Simulation summary

AuAsS (Pca21) (-1.5% biaxial strain in the (001) plane) was studied in HSE06+D3, where its volume equals 21.4 Å³/atom.